When Ag3SF [R3] is calculated with r2SCAN shifted to the HSE06 gap, the refractive index at long wavelengths is 2.43, the electronic permittivity is 5.92, the refractive index at 589 nm is 2.67, the birefringence at long wavelengths is 0.025, the birefringence at 589 nm is 0.128 and the onset of direct absorption at 1 per μm is 1.68 eV.